DFT results

Formula  Space group  System  Functional  Result
In4P2AsSb  P-4m2  -0.75% biaxial strain in the (001) plane  PBEsol  lattice constant a 4.276 Å; lattice constant c 12.29 Å; density 5.307 g/cm³; mean distance to the nearest neighbour 2.604 Å; shortest distance from As to its first shell of neighbours 2.629 Å; longest distance from As to its first shell of neighbours 2.629 Å
Nb₂Ru₂ZrN₅  Imm2  at a pressure of 10 GPa  PBE  lattice constant a 3.231 Å; lattice constant b 4.331 Å; lattice constant c 14.71 Å; density 8.860 g/cm³; mean distance to the nearest neighbour 2.138 Å; shortest distance from N to its first shell of neighbours 2.103 Å